First-principles data

We ran PBE on orthorhombic LuV4Fe2Si6 [Immm, no. 71] and found that its lattice constant a is 5.133 Å, its lattice constant b is 8.091 Å and its lattice constant c is 8.699 Å. When In3GaP4 [Pmmm] (at 3 GPa) is calculated with PBEsol, the lattice constant a is 3.745 Å, the lattice constant b is 3.768 Å, the lattice constant c is 10.76 Å, the density is 5.886 g/cm³ and the mean distance to the nearest neighbour is 2.676 Å.